compound & case & method & remark & E$_{m}$ into a neighbouring V_Hf [eV] \\
\hline
substitutional K on the Hf site in amorphous Hf$_{41}$Si$_{11}$N$_{48}$ & mean over sites & DFT (r2SCAN) & not checked against measurements; a learned potential made the glass; only 2 sites gave a value; sites were chosen for an easy hop of the host's atom & 0.13 \\